First-principles data

Crystal  Method  Remark  Open-sheet share of the Fermi surface area [%]
monoclinic cobalt monogermanide  DFT-r2SCAN  not checked against measurements  100